[mBEEF] K2SrIn [P4/mmm]: volume per atom = 51.6 Å³ per atom
[DFT (r2SCAN)] wurtzite SiGe [P63mc], +3.6% shear strain between [11-20] and [0001]: lowest q = 0 optical phonon frequency ν_opt (minus sign if imaginary) = 77.16 cm⁻¹
[DFT (r2SCAN)] CdZn5S4Te2 [#156]: electron effective mass = 0.17 m₀
[PET-OMAD-S (machine-learned potential)] In2Al3AsP4 [#160]: polycrystalline shear modulus in the Voigt-Reuss-Hill approximation = 34.37 GPa, aggregate Young's modulus Y (VRH) = 88.91 GPa, elastic tensor component C11 = 124.5 GPa, elastic tensor component C12 = 49.24 GPa, elastic tensor component C13 = 40.38 GPa, elastic tensor component C33 = 137.0 GPa